Calculated properties

Ge4Se3Te in P21/m, sheet, 2 layers by GW (G0W0 from PBEsol) → calculated band gap 1.58 eV
Pd$_5$AuCu$_2$ in I4/mmm, #139, neutral N$_\text{i}$, 32-atom cell by HSE06 → density of states within about 0.4 eV of the Fermi level 0.546 states/eV per atom
Mg$_3$Cd$_2$HgS$_6$ in Cm, #8, Cu$_\text{Cd}$ (site 2 of 2), 1 in 6 by r²SCAN+D4 → calculated widest gap near the Fermi level 1.550 eV, calculated gap between filled and empty levels 0.087 eV
MnCr$_2$Se$_4$ in P-1, #2, neutral V$_\text{Cr}$, 28-atom cell by PBEsol → mean outward shift of the defect site's first shell of neighbours 0.018 Å, largest shift of a host atom 0.151 Å
Co$_2$PtCu$_4$Al$_3$ in P3m1, #156 by r2SCAN → lattice constant a 4.062 Å, lattice constant c 9.998 Å
Y$_6$Al$_2$N(111) surface in Fm-3m, #225, 21.9 Å film by r2SCAN → density of states within about 0.2 eV of the Fermi level 0.870 states/eV per atom
MgLa$_2$Co$_2$(101) surface in P4/mbm, #127, 8.7 Å film by rVV10 → calculated band gap 0.00 eV
Ti$_6$AlAs$_2$ in P31m, #157, neutral Al$_\text{As}$, 27-atom cell by rev-vdW-DF2 → density of states within about 0.4 eV of the Fermi level 0.826 states/eV per atom